Calculated properties

YAgTe2 [P-421m]; r²SCAN+rVV10; percent expansion of the a axis for 1% volume expansion 0.33; axial strain εc (%) at a volume strain of 1% 0.34
BiGeTe3 [P-31m], holes; HSE06 with spin–orbit coupling; Seebeck coefficient at 600 K and a carrier concentration of 1e+18 cm⁻³ -33 μV K⁻¹; Seebeck coefficient at 600 K and a carrier concentration of 1e+19 cm⁻³ 239 μV K⁻¹; Seebeck coefficient at 600 K and a carrier concentration of 1e+20 cm⁻³ 170 μV K⁻¹; Seebeck coefficient at 600 K and a carrier concentration of 1e+21 cm⁻³ 64 μV K⁻¹
RbAgF3 [I4/mcm]; HSE06 with spin–orbit coupling; carrier concentration n = p in the undoped material at 300 K 1.1e+21 per cm³; carrier concentration n = p in the undoped material at 600 K 1.2e+21 per cm³; carrier concentration n = p in the undoped material at 900 K 1.2e+21 per cm³
β-SrCN2 [R-3m]; r2SCAN (remark: without LO-TO splitting); ω_max(Γ) 2040 cm^-1